Calculated properties

Compound  Symmetry  Theory  Result  expt.
CdI2-type HfS2  -  rev-vdW-DF2  density 6.08 g/cm³; decomposition energy (negative if stable) -68 meV/atom  density 6.03 g/cm³
Ti6CN5  C2/m, monoclinic  r²SCAN  density 5.33 g/cm³; decomposition energy (negative if stable) -6 meV/atom; crystal binding energy relative to isolated atoms 6.78 eV atom⁻¹; Fermi-level density of states 0.34 per eV per atom  -
monoclinic Nb6C5  C2/m, monoclinic  r²SCAN  density 7.62 g/cm³; decomposition energy (negative if stable) -66 meV/atom; crystal binding energy relative to isolated atoms 7.66 eV atom⁻¹; Fermi-level density of states 0.36 per eV per atom  -
Cd4TeSeS2  I-4  r²SCAN+rVV10  density 5.34 g/cm³; decomposition energy (negative if stable) 16 meV/atom; crystal binding energy relative to isolated atoms 2.77 eV atom⁻¹  -
HfC2N4  Pbcn, orthorhombic  r²SCAN+rVV10  density 4.10 g/cm³; decomposition energy (negative if stable) 46 meV/atom; crystal binding energy relative to isolated atoms 6.54 eV atom⁻¹  -
Sn2Cu4Sr  I4/mcm, tetragonal  r²SCAN  density 7.43 g/cm³; decomposition energy (negative if stable) 34 meV/atom; crystal binding energy relative to isolated atoms 3.65 eV atom⁻¹; Fermi-level density of states 0.29 per eV per atom  -
GaBiTeO6  P321, trigonal  r²SCAN  density 7.37 g/cm³; crystal binding energy relative to isolated atoms 4.15 eV atom⁻¹  -
Hg2TeBr3  P21/c, monoclinic  r²SCAN+D4  density 6.76 g/cm³; decomposition energy (negative if stable) 0 meV/atom  -
Ti7HfBa8O24  I4mm, tetragonal  HSE  density 6.34 g/cm³; decomposition energy (negative if stable) 6 meV/atom  -
Zr3Mn2Ga6  Pmmn  r²SCAN  density 7.13 g/cm³; decomposition energy (negative if stable) -2 meV/atom; crystal binding energy relative to isolated atoms 4.23 eV atom⁻¹; Fermi-level density of states 0.57 per eV per atom  -
NaCl-type BaPo  -  r²SCAN  density 6.16 g/cm³; decomposition energy (negative if stable) -281 meV/atom; crystal binding energy relative to isolated atoms 3.99 eV atom⁻¹  density 6.3 g/cm³ (halite type)
Ru16CuBa7O48  Cm, monoclinic  r²SCAN  density 5.28 g/cm³; decomposition energy (negative if stable) 27 meV/atom; crystal binding energy relative to isolated atoms 5.10 eV atom⁻¹  -
OsY2  I4/mcm, tetragonal  r²SCAN  density 8.33 g/cm³; decomposition energy (negative if stable) 55 meV/atom; crystal binding energy relative to isolated atoms 5.66 eV atom⁻¹; Fermi-level density of states 0.65 per eV per atom  -
CdAlSbTe  R3m  rev-vdW-DF2  density 5.02 g/cm³; decomposition energy (negative if stable) 12 meV/atom  -
Ni2HfGe  Cmcm  r²SCAN  density 10.93 g/cm³; decomposition energy (negative if stable) 69 meV/atom; crystal binding energy relative to isolated atoms 5.47 eV atom⁻¹; Fermi-level density of states 0.58 per eV per atom  -
Pt7MnGe2  I4/mmm, tetragonal  r²SCAN  density 16.29 g/cm³; decomposition energy (negative if stable) 3 meV/atom; crystal binding energy relative to isolated atoms 5.53 eV atom⁻¹; Fermi-level density of states 0.41 per eV per atom  -